* diffusion of Co along the fcc Ir Σ5 (310)[001] symmetric tilt GB: DFT (r2SCAN) (remark: this method missed its lab check) segregation energy from its most stable site in bulk Ir (negative if bound) -0.12 eV